| Formula | Case | Theory | Remark | Result |
|---|---|---|---|---|
| elementary step *SiH3CH3 → *SiH2CH3 + *H on the Si/Ti-terminated (131) facet of TiSi2 (C54 structure, a < b < c) | - | rev-vdW-DF2 | this method missed its lab check | activation energy from the adsorbed reactant 0.04 eV; ETS − E(gas-phase reactant) -1.13 eV |
| reaction Cu(P(CH3)3)(Cp)* → Cu(P(CH3)3)* + (Cp)* on Al-terminated θ-CuAl2(001) precovered with 3.3 (Cp) per nm² | surface cell area 1.83 nm² | r2SCAN+rVV10//rev-vdW-DF2 | the same calculation in rev-vdW-DF2 missed its lab check on clean surfaces' barriers; the barrier may be far too high, as the path may not begin at the reactant's lowest pose; the surface itself rearranges; the layer rearranges into a higher form than its reference, and a lower one may exist; the search may have missed a lower arrangement of the layer | activation energy from the adsorbed reactant 0.30 eV |
| reaction SiCl* → Cl* + Si* on Si-terminated tetragonal WSi2(112) precovered with 14.5 Si per nm² | surface cell area 1.24 nm² | RPBE//rev-vdW-DF2 | the surface itself rearranges; the layer rearranges into a lower form than its reference; the search may have missed a lower arrangement of the layer | activation energy from the adsorbed reactant 1.07 eV |
| surface reaction CH3OH_ads → CH2OH_ads + H_ads on Mo(321) with 9.0 × 10¹⁴ cm⁻² of preadsorbed CO | surface cell area 1.11 nm² | r2SCAN+rVV10//rev-vdW-DF2 | the same calculation in rev-vdW-DF2 missed its lab check on clean surfaces' barriers; the layer has a lower arrangement that the search missed; the search may have missed a lower arrangement of the layer | activation energy from the adsorbed reactant 1.23 eV; ΔETS relative to the clean surface (gas-phase reference for both) 0.56 eV |
| the reaction N2H4* → NH2NH* + H* on Ru(0001) precovered with 1.3 chd per nm² | 1.59 nm² cell, chd: 1,3-cyclohexadiene | RPBE//rev-vdW-DF2 | the search may have missed a lower arrangement of the layer | activation energy from the adsorbed reactant 0.88 eV; activation barrier for the back reaction starting from separately adsorbed products 1.58 eV |
| surface reaction Hf(NH2)Br2_ads → Hf(NH)Br2_ads + H_ads on HfN(100), Hf/N termination | - | RPBE//rev-vdW-DF2 | the barrier may be too low, as DFT didn't follow the whole path | activation energy from the adsorbed reactant 0.68 eV |
| reaction Ni(dmap)* → Ni* + dmap* on Ni/Si-terminated NiSi(010) (axes b < a < c) | dmap: 1-dimethylamino-2-propoxide | optB88-vdW//rev-vdW-DF2 | the same calculation in rev-vdW-DF2 missed its lab check | activation energy from the adsorbed reactant 0.67 eV |
| reaction Al(CH3CH(CH2)CH3)2(dmap)* → Al(CH3CH(CH2)CH3)2* + dmap* on Al-terminated NiAl(100) | dmap: 1-dimethylamino-2-propoxide | optB88-vdW//rev-vdW-DF2 | the same calculation in rev-vdW-DF2 missed its lab check | activation energy from the adsorbed reactant 0.76 eV; ETS − E(gas-phase reactant) -2.06 eV |
| reaction Ir(MeCp)(chd)* → Ir(MeCp)* + chd* on Ir(111) precovered with 5.6 NH per nm² | 1.61 nm² cell, chd: 1,3-cyclohexadiene | r2SCAN+rVV10//rev-vdW-DF2 | the same calculation in rev-vdW-DF2 missed its lab check on clean surfaces' barriers; the layer has a lower arrangement that the search missed; the search may have missed a lower arrangement of the layer; a lower path, on which other bonds change too, may exist; DFT didn't follow the whole path | activation energy from the adsorbed reactant 1.97 eV; ETS − E(gas-phase reactant) 0.76 eV |
| CH3I* → CH3* + I* on Al/Cu-terminated η2-CuAl(001) (axes b < c < a) | - | r2SCAN+rVV10//rev-vdW-DF2 | the same calculation in rev-vdW-DF2 missed its lab check | activation energy from the adsorbed reactant 0.51 eV; ETS − E(gas-phase reactant) -0.11 eV |
| Co(CO)3(NO)(ads) → Co(CO)3(ads) + NO(ads) on the Si-terminated (111) surface of CoSi2 at a N(CH3)2 precoverage of 2.7 nm⁻² | surface cell area 1.12 nm² | optB88-vdW//rev-vdW-DF2 | the same calculation in rev-vdW-DF2 missed its lab check on clean surfaces' barriers; DFT didn't follow the whole path | activation energy from the adsorbed reactant 0.21 eV |
| reaction N2H4* → 2 NH2* on Rh(111) precovered with 1.9 (MeCp) per nm² | surface cell area 1.57 nm² | r2SCAN+rVV10//rev-vdW-DF2 | the same calculation in rev-vdW-DF2 missed its lab check on clean surfaces' barriers; the slab's lower magnetic state isn't used | activation energy from the adsorbed reactant 0.45 eV; activation barrier for the back reaction starting from separately adsorbed products 1.94 eV |
| reaction Hf(cyclo[C(CH2)CHCHCHCH])* → Hf* + cyclo[C(CH2)CHCHCHCH]* on Si-terminated HfSi(210) (axes b < c < a) | - | optB88-vdW//rev-vdW-DF2 | the same calculation in rev-vdW-DF2 missed its lab check | activation energy from the adsorbed reactant 2.70 eV |
| reaction SiCl3N(CH3)2* → N(CH3)2* + SiCl3* on Mo/Si-terminated tetragonal MoSi2(110) | - | rev-vdW-DF2 | this method missed its lab check; only an estimate, as no saddle converged | activation energy from the adsorbed reactant 0.85 eV; ETS − E(gas-phase reactant) -0.86 eV |
| Al(C5H5)Cl2* → Al(C5H5)Cl* + Cl* over Al/Rh-terminated RhAl(110) | - | rev-vdW-DF2 | this method missed its lab check; an adsorbate's ring lies on the surface, and has nearly left its metal | activation energy from the adsorbed reactant 0.22 eV |
| the reaction Si(CH3)3(OC(CH3)(CHC(CH3)(O)))* → acac* + Si(CH3)3* on Ni(111) | acac: acetylacetonate | r2SCAN+rVV10//rev-vdW-DF2 | the same calculation in rev-vdW-DF2 missed its lab check | activation energy from the adsorbed reactant 1.16 eV; ETS − E(gas-phase reactant) -1.33 eV |
| AlH2(N(CH3)3)* → AlH2* + N(CH3)3* on the Al-terminated Ni2Al3(10-11) surface | - | optB88-vdW//rev-vdW-DF2 | the same calculation in rev-vdW-DF2 missed its lab check; only an estimate, as no saddle converged | activation energy from the adsorbed reactant 0.66 eV |
| reaction CH3C(CH2)CH3* → CH3C(CH)CH3* + H* on Al-terminated D023-ZrAl3(110) | - | r2SCAN+rVV10//rev-vdW-DF2 | the same calculation in rev-vdW-DF2 missed its lab check | activation energy from the adsorbed reactant 1.41 eV; ETS − E(gas-phase reactant) 0.54 eV |
| splitting of SiF2(CH3)2* into co-products SiF2CH3* and CH3* on the (111) face of platinum | - | optB88-vdW//rev-vdW-DF2 | the same calculation in rev-vdW-DF2 missed its lab check | activation energy from the adsorbed reactant 1.23 eV; ETS − E(gas-phase reactant) 0.73 eV |
| elementary step RuH2(PF3)4* → RuH2(PF3)3* + PF3* over the Al termination of RuAl(100) covered by an additional 14.9 Al atoms per nm² | surface cell area 1.61 nm² | rev-vdW-DF2 | this method missed its lab check on clean surfaces' barriers; the layer is metastable | activation energy from the adsorbed reactant 0.66 eV; ETS − E(gas-phase reactant) 0.03 eV |
| reaction CH3* → CH2* + H* on Co/Si-terminated CoSi(100) with 6.8 CH3 per nm² preadsorbed | surface cell area 1.17 nm² | rev-vdW-DF2 | this method missed its lab check on clean surfaces' barriers; the layer rearranges into a higher form than its reference, and a lower one may exist | activation energy from the adsorbed reactant 0.43 eV; activation barrier for the back reaction starting from separately adsorbed products 0.10 eV |
| cleavage of RuCl4* into RuCl3* and Cl* on CsCl-structured RuSi(110) with Ru/Si termination and 12.3 preadsorbed H per nm² | surface cell area 0.97 nm² | optB88-vdW//rev-vdW-DF2 | the same calculation in rev-vdW-DF2 missed its lab check on clean surfaces' barriers; the surface itself rearranges; the layer rearranges into a higher form than its reference, and a lower one may exist; the saddle has no imaginary mode on a rigid slab | activation energy from the adsorbed reactant 0.51 eV |
| Al3Ta(110) surface reaction N(CH3)2* → CH3NCH2* + H* (Al-terminated slab, 17.2 at./nm² of preadsorbed Al) | surface cell area 1.4 nm² | r2SCAN+rVV10//rev-vdW-DF2 | the same calculation in rev-vdW-DF2 missed its lab check on clean surfaces' barriers; the barrier may be too high, as the path starts above the reactants' lowest state; the saddle has no imaginary mode on a rigid slab | activation energy from the adsorbed reactant 2.01 eV; ΔETS relative to the clean surface (gas-phase reference for both) 0.42 eV |